Calculated properties

crystal	symmetry	system	theory	remark	result
MgAc₂O₄	No. 139	P_O center (next to 2 Mg), sublattice concentration 1/20	HISS	-	calculated largest eigenvalue gap in the neighborhood of the Fermi level 2.574 eV; calculated E_gap (HOMO-LUMO) 2.574 eV; total spin magnetic moment of the cell 1 Bohr magnetons; maximum local spin moment 0.433 Bohr magnetons
Ag₄Hg₂Sn₂Se₃S₅	No. 1	-	SevenNet-0 (machine-learned potential)	-	ΔEf -0.2 eV/atom
VPt₇	No. 139	-	PET-OMat-S (machine-learned potential)	-	Voigt–Reuss–Hill shear modulus 71.03 GPa; aggregate Young's modulus Y (VRH) 193.8 GPa; elastic stiffness coefficient c11 299.5 GPa; elastic stiffness coefficient c12 208.4 GPa; elastic stiffness coefficient c13 207.4 GPa; elastic stiffness coefficient c33 299.1 GPa
CoAuCuSn3	P-3m1	(10-10) surface, 3.5 Å film	HSE06	-	electron work function 4.5 eV
YbNiAl(101̄0)	No. 189	d_slab = 22.8 Å	BEEF-vdW	doubtful: it includes the strain energy of another functional's geometry	surface energy per unit area 1.1 J/m2
SrGeO₃	No. 221	Ta_Sr center, sublattice concentration 1/8	HSE06	doubtful: the cell isn't fully relaxed	substitution energy 3.6 eV
La₂NiGa₆(311)	No. 225	d_slab = 10.6 Å	SOGGA	-	electron work function 3.7 eV
Y₂Zr₂N₃	No. 12	-	HSE06	-	calculated band gap 0.0 eV